Simulation summary

1. Ga3PAs2 (Cm, No. 8), Imm2 order: PBEsol cell volume per atom 21.8 Å³ per atom
2. YScAlN3 (C2/m, No. 12), at 3 GPa: PBE effective mass of electrons 0.29 m0
3. Sb2InP3 (P-6m2, No. 187): PBE mass density 4.602 g/cm^3, mean distance to the closest neighbouring atom 2.688 angstrom, lattice parameter a 4.656 angstrom, unit cell dimension c 8.674 angstrom, average nearest-neighbor distance at the 5-coordinate In site 2.720 angstrom
4. TiHfCN (P4/mmm, No. 123), -1.6% biaxial strain in the (100) plane: r2SCAN unit cell dimension c 4.323 angstrom, mass density 9.695 g/cm^3, mean distance to the closest neighbouring atom 2.162 angstrom, distance from hafnium to the closest atom in its first coordination shell 2.162 angstrom, maximum first-shell bond length around hafnium 2.236 angstrom, out-of-plane strain normal to (100) 0.879 %
5. ZrSe2 (P42/nmc): MACE-MPA-0 (machine-learned potential) (remark: doubtful: it includes the strain energy of another functional's geometry) formation energy from the elements -1.05 eV/atom
6. CaLa2Cu2O6 (I4/mmm): PBEsol DOS within ~0.4 eV of E_F 0.150 states/eV per atom
7. K (Im-3m): r2SCAN+D4 B_0 4 GPa [lab value: bulk modulus 3.12 GPa (298 K)]
8. wurtzite ZnTe: PBEsol lattice parameter a 4.278 angstrom, unit cell dimension c 7.044 angstrom, mass density 5.741 g/cm^3, mean distance to the closest neighbouring atom 2.626 angstrom, distance from zinc to the closest atom in its first coordination shell 2.626 angstrom, maximum first-shell bond length around zinc 2.631 angstrom [lab value: a = 4.31, c = 7.09 Å (hexagonal high-temperature form, high-temperature form, above 430 C); ZnTe (F-43m): density 5.7 g/cm³ (300 K)]
9. LiZnNbO4 (P4122, No. 91), +1% biaxial strain in the (100) plane, other dimensions held: SevenNet-0 (machine-learned potential) strain energy per atom 1.731 meV atom⁻¹, average in-plane stress (tensile positive) 2.339 GPa
10. 4H-Ge, +2.25% biaxial strain in the (10-10) plane, other dimensions held: PBEsol strain energy per atom 11.89 meV atom⁻¹, average in-plane stress (tensile positive) 3.509 GPa
11. Pb2LaTaO6 (Pmm2), at 1.5 GPa: PBE (remark: doubtful) hole effective mass (harmonic mean over directions) 1.167 m0
12. Fe4STe3 (Amm2): PBE+D3(BJ) cell volume per atom 19.3 Å³ per atom
13. Re3Si (Pm-3n): BLYP formation energy from the elements 0.39 eV/atom [lab value: Re3Si (phase not stated): formation enthalpy -51.7 kJ/mol, or -0.134 eV/atom (298 K)]
14. SiGeO4 (P21, No. 4), +1.5% biaxial strain in the (001) plane: PW91 effective mass of electrons 0.66 m0
15. Zn2SnGeO6 (R3, No. 146): SevenNet-0 (machine-learned potential) lowest zone-center optical phonon frequency (negative if imaginary) 99.16 1/cm
16. Sn3CO8 (C2): r2SCAN B_0 128 GPa